Simulation summary

Sb2Te3 (space group C2/m) was studied in vdW-DF2, where its computed band gap equals 0.29 eV. In experiments on Sb2Te3 (phase not stated), the band gap is 0.3 eV (approximate value, p-type).
MgHg₄STe₄ (space group I4̄m2) was studied in B3PW91, where its computed band gap equals 0.67 eV.
Within DD-r2SCANH, LiNbO3-type MgTiO3 (space group R3c) (-0.5% uniaxial strain along [0001]) is found to have a computed band gap of 5.59 eV. Experiment gives unstrained MgTiO3 (geikielite, R-3) a band gap of 3.7 eV.
Within LDA, Ca₂Co₂CSi (space group C2/m) is found to have a computed band gap of 0.00 eV.
potassium aurate (KAuO₂) (space group Cmcm) ((001) in-plane biaxial strain of -1.5%) was studied in optB88-vdW, where its computed band gap equals 1.35 eV.
tungsten monohydride (WH) (space group P6₃/mmc) was studied in HISS+SOC, where its computed band gap equals 0.00 eV.
ScNi₂Al (space group P4/mmm) was studied in HSEsol+SOC, where its computed band gap equals 0.00 eV.
Within HSE06, Mg₂CuZnO₄ (space group Pmm2) is found to have a computed band gap of 0.00 eV.
barium cyanamide (BaCN₂) (space group R3̄m) ((0001) in-plane biaxial strain of +0.5%) was studied in PBEsol, where its computed band gap equals 2.87 eV.
Within HSE06, Au₂InAlS₂Se₂ (space group C2) is found to have a computed band gap of 2.37 eV.
Within r2SCAN, BeZn₂Te₃ (space group Imm2) is found to have a computed band gap of 2.39 eV.
Within HSE06@PBE, tetragonal CsAgCl₂ is found to have a computed band gap of 3.67 eV. In experiments on CsAgCl2 (Cmcm), the optical gap is 4.38 eV (powder, indirect, microcrystals grown with NaCl additive (Na/Ag = 0.5), Tauc plot).